orthorhombic ZnCd<sub>2</sub>Se<sub>2</sub>S in Cmc2<sub>1</sub> | r2SCAN meta-GGA | E<sub>form</sub> -0.81 eV per atom
trigonal Ta<sub>3</sub>TeI<sub>6</sub>Br in P3m1 | HSE06+D3 | E<sub>form</sub> -0.57 eV per atom
rhombohedral AlCdSbTe in R3m, neutral Va<sub>Te</sub> defect, Te-rich limit | r²SCAN+rVV10 | formation energy E<sub>f</sub> 2.53 eV
orthorhombic Sn<sub>5</sub>Cu<sub>6</sub>Dy<sub>3</sub> in Immm | r²SCAN+rVV10 | mean atomic volume 18.9 Å^3/atom
triclinic Ca<sub>7</sub>BiZr<sub>8</sub>B<sub>16</sub>O<sub>48</sub> in P-1 | PBE0 | computed bandgap energy 2.70 eV
L12 Ir<sub>3</sub>Ti | r2SCAN meta-GGA | E<sub>form</sub> -0.78 eV per atom
orthorhombic zirconium monogermanide(001) slab in Pnma, slab: large | RPBE | E<sub>ad</sub> of H using RPBE -0.013 eV
tetragonal Pd<sub>5</sub>ScSb(113) slab in P4/mmm | r2SCAN meta-GGA | workfunction 4.57 eV
Cu3Au-type Cu<sub>3</sub>Pt(111) slab | r2SCAN meta-GGA | H<sub>2</sub>O adsorption energy using the regularized-restored SCAN (r²SCAN) functional -0.34 eV | NH<sub>3</sub> adsorption energy using the regularized-restored SCAN (r²SCAN) functional -0.80 eV | H<sub>2</sub>O adsorption energy minus NH<sub>3</sub> adsorption energy with the r2SCAN meta-GGA functional 0.453 eV
tetragonal CrGeSbO<sub>6</sub> in P-42<sub>1</sub>m, ion: Cu, by: interstitial, directions: 1 | HSE06 (on a learned potential's structures, which DFT didn't relax again where its forces were small, with any size correction from that potential's own relaxations, and in HSE06's lattice) | HSE06 migration barrier of interstitial Cu along the lowest-energy path 1.676 eV
LaGdO2 in I41/amd, (101) surface | r2SCAN meta-GGA | surface formation energy 0.87 J m-2
tetragonal AuPd<sub>2</sub>Mg(100) slab in I4/mmm | r2SCAN meta-GGA | workfunction 4.59 eV